DFT results

Li2Cd2PSb (R3m), neutral Cd interstitial, 24-atom cell, from the pure elements by GGA-PBEsol -> formation energy 1.80 eV
LaIr<sub>2</sub>GeP (P4/nmm, no. 129), neutral P-site vacancy (VP), pure-element reservoirs, 30-atom supercell by GGA-PBEsol -> formation energy 3.49 eV
PdSn<sub>2</sub> (Fm-3m, no. 225), neutral interstitial O atom (O<sub>i</sub>), 24-atom host supercell, Pd-rich regime by MACE-MPA-0 (machine-learned potential) -> formation energy -0.83 eV
MgTiFe4 (F-43m), neutral Ti-on-Mg antisite, 24-atom cell, from the pure elements by r²SCAN (remark: doubtful) -> formation energy -1.48 eV
Mg<sub>2</sub>RuH<sub>6</sub> (Fm-3m, no. 225), neutral Mg-on-Ru antisite (MgRu), pure-element reservoirs, 72-atom supercell by vdW-DF3-opt1 (remark: doubtful: it includes the strain energy of another functional's geometry) -> formation energy 3.45 eV
K<sub>2</sub>FeO<sub>6</sub>I (Fm-3m, no. 225), neutral Fe-site vacancy (VFe), pure-element reservoirs, 40-atom supercell by r²SCAN+rVV10 (remark: not the ground state) -> formation energy 7.18 eV
Ga<sub>3</sub>AlAs<sub>4</sub> (Pmm2, no. 25), neutral As-on-Al antisite (AsAl), pure-element reservoirs, 32-atom supercell by GGA-PBEsol -> formation energy 2.29 eV
TiPtSe3Te (P3m1), neutral Se vacancy (site 1 of 3), 24-atom cell, from the pure elements by r²SCAN+D3(BJ) -> formation energy 2.72 eV
NaAgF<sub>2</sub> (P6<sub>3</sub>/mmc, no. 194), neutral Ag-site vacancy (VAg), pure-element reservoirs, 32-atom supercell by GGA-PBEsol -> formation energy 0.67 eV
Ti3SiCN (P-3m1), neutral C vacancy, 48-atom cell, from the pure elements by r²SCAN+rVV10 -> formation energy 2.57 eV
LaZnGa3 (P-1), neutral La-on-Zn antisite, 30-atom cell, from the pure elements by PET-MAD-S 1.6 (machine-learned potential) -> formation energy -0.32 eV
NbMoS<sub>2</sub>Se<sub>2</sub> (P-6m2, no. 187), neutral S-on-Mo antisite (SMo), pure-element reservoirs, 24-atom supercell by rev-vdW-DF2 -> formation energy 4.33 eV
Ag5Pb2O6 (P-31m), neutral C interstitial, 26-atom cell, from the pure elements by HSE (remark: doubtful: it includes the strain energy of another functional's geometry) -> formation energy 0.46 eV
Y<sub>2</sub>Pt<sub>3</sub>AlSi<sub>4</sub> (P-4m2, no. 115), neutral interstitial N atom (N<sub>i</sub>), pure-element reservoirs, 30-atom supercell by r²SCAN+SOC (remark: doubtful: it includes the strain energy of another functional's geometry) -> formation energy 0.25 eV
Mg<sub>3</sub>Y<sub>3</sub>PtGa<sub>2</sub> (P31m, no. 157), neutral Y-site vacancy (VY), pure-element reservoirs, 27-atom supercell by GGA-PBEsol -> formation energy 3.50 eV
Ag2Cu (P4/mmm), neutral Cu vacancy, 24-atom cell, Ag-rich by GGA-PBEsol -> formation energy 0.90 eV
PH<sub>4</sub>Br (P4/nmm, no. 129), neutral H-site vacancy (VH), pure-element reservoirs, 48-atom supercell by PET-OMat-S+D3(BJ) (machine-learned potential) -> formation energy 1.11 eV
Ti<sub>7</sub>Al<sub>6</sub> (R-3m, no. 166), neutral Ti-on-Al antisite (TiAl), 52-atom host supercell, Al-rich regime by r²SCAN -> formation energy 2.04 eV
Ga4AlBP6 (P3m1), neutral Ga vacancy (site 4 of 4), 48-atom cell, from the pure elements by HSE (remark: doubtful: it includes the strain energy of another functional's geometry) -> formation energy 5.10 eV
ScPtGe (Pnma, no. 62), neutral Pt-on-Ge antisite (PtGe), pure-element reservoirs, 24-atom supercell by SOGGA (remark: doubtful: it includes the strain energy of another functional's geometry) -> formation energy 0.87 eV
Pt<sub>5</sub>S<sub>4</sub>Se<sub>5</sub>Te (P3m1, no. 156), neutral S-on-Se antisite (SSe) (site 4 of 5), pure-element reservoirs, 45-atom supercell by r²SCAN+D3(BJ)+SOC (remark: doubtful: it includes the strain energy of another functional's geometry) -> formation energy -0.13 eV
Ti<sub>2</sub>CrCN<sub>2</sub> (I4mm, no. 107), neutral N-site vacancy (VN) (next to 1 Cr and 5 Ti), pure-element reservoirs, 30-atom supercell by MACE-MPA-0 (machine-learned potential) (remark: not the ground state) -> formation energy 2.38 eV
Ba3In2O5Cl2 (I4/mmm), neutral Cl vacancy, 24-atom cell, from the pure elements by GGA-PBEsol -> formation energy 3.88 eV
BaAg<sub>2</sub>CuF<sub>8</sub> (I-4, no. 82), neutral Ag-site vacancy (VAg) (4-fold site), pure-element reservoirs, 24-atom supercell by r²SCAN (remark: doubtful) -> formation energy 4.28 eV
Pb4SSeTe2 (R-3m), neutral vacancy on the Pb sublattice (next to 3 Se and 3 Te), relative to the pure elements, supercell of 32 atoms by HSE (remark: doubtful: it includes the strain energy of another functional's geometry) -> formation energy 2.64 eV
Fr<sub>2</sub>GeAs<sub>2</sub> (C2/c, no. 15), neutral As-site vacancy (VAs), pure-element reservoirs, 30-atom supercell by GGA-PBEsol -> formation energy 1.41 eV
Sc<sub>2</sub>Pd<sub>3</sub>Al (P-3m1, no. 164), neutral Sc-on-Pd antisite (ScPd) (next to 3 Al, 6 Pd and 5 Sc), pure-element reservoirs, 48-atom supercell by MACE-MPA-0 (machine-learned potential) -> formation energy 1.84 eV
Ta<sub>3</sub>W<sub>3</sub>Mo<sub>2</sub> (P-1, no. 2), neutral Mo-on-Ta antisite (MoTa) (next to 2 Mo and 6 W), pure-element reservoirs, 32-atom supercell by r²SCAN+SOC (remark: doubtful: it includes the strain energy of another functional's geometry) -> formation energy 0.16 eV
GaAl3AsSb3 (P3m1), neutral Sb vacancy (site 3 of 3), 32-atom cell, from the pure elements by PET-OMat-S (machine-learned potential) -> formation energy 2.99 eV
Hf<sub>6</sub>C<sub>5</sub>O (C2/m, no. 12), neutral C-site vacancy (VC) (site 2 of 3), pure-element reservoirs, 36-atom supercell by r²SCAN+SOC (remark: doubtful: it includes the strain energy of another functional's geometry) -> formation energy 2.29 eV
Nb14FePt (P4/mmm), neutral Nb vacancy (site 2 of 5), 32-atom cell, from the pure elements by GGA-PBEsol -> formation energy 2.86 eV
CsSnGaF<sub>6</sub> (P1, no. 1), neutral F-site vacancy (VF) (site 2 of 6), pure-element reservoirs, 27-atom supercell by GGA-PBEsol -> formation energy 5.07 eV